Computed values

| Crystal | Symmetry | Case | Method | Fault-induced potential step ΔV (electron potential energy), crossing towards the cation face [eV] |
|---|---|---|---|---|
| hexagonal ZnO (zinc oxide) | P63mc | I1 stacking fault on (0001), in-plane biaxial strain of +2% (positive = tensile) | PBEsol on r2SCAN geometries | -0.116 |
| cubic ZnS (zinc sulfide) | F-43m | intrinsic stacking fault on (111) | LDA on r2SCAN geometries | 0.007 |